{"formula": "Na3TaS4", "sg": "I-42m", "case": "Nb substituting for Ta, 1 in 5", "xc": "DD-RSH-CAM", "theoretical largest Eg near the Fermi energy [eV]": 5.061, "theoretical energy gap between occupied and unoccupied states [eV]": 5.061}
{"formula": "TiRh2Al8", "sg": "Immm", "case": "neutral Rh vacancy, 33-atom cell", "xc": "r2SCAN meta-GGA", "average outward displacement of the defect's nearest neighbors [Å]": 0.007, "max. displacement of host atoms [Å]": 0.119}